First-principles data

Formula	Theory	Remark	Thermochemical threshold at 0 K [eV]
the gas-phase dissociative electron attachment e⁻ + GeH → Ge⁻ + H	r²SCAN-D4//ωB97X-D3(BJ)	not checked against measurements	1.37